Calculated properties

Zr4RuCu in Cmmm, orthorhombic was studied in r²SCAN, where its formation energy equals -0.3 eV atom⁻¹.

Within GW (G0W0@r2SCAN), Ba2Al2O5 in Imma, orthorhombic is found to have a computed bandgap energy of 4.8 eV.